Simulation summary

* beryllium selenide (F-43m, no. 216), sheared along [11-2] on (111), cell otherwise free to relax: r2SCAN meta-GGA length of the most stretched Be–Se bond at 0% shear strain 2.238 Å, length of the most stretched Be–Se bond at 1.4% shear strain 2.238 Å, length of the most stretched Be–Se bond at 3.5% shear strain 2.239 Å, length of the most stretched Be–Se bond at 7% shear strain 2.243 Å, length of the most stretched Be–Se bond at 10.5% shear strain 2.250 Å, length of the most stretched Be–Se bond at 14% shear strain 2.258 Å